Calculated properties

anatase-type TiO₂ with Ti-site co-doping by 1 Be and 2 Ta per 16 formula units, lowest arrangement found, stress-free, space group P1
functional: r2SCAN+rVV10
remark: not checked against measurements
average bond length at the Ta sites: 1.960 Å
minimum first-shell bond length R_min of Ta: 1.861 Å
effective coordination number (ECN) of tantalum: 5.7
maximum Ta displacement from the ideal position: 0.17 Å
average bond length at the Ti sites: 1.946 Å
minimum first-shell bond length R_min of Ti: 1.848 Å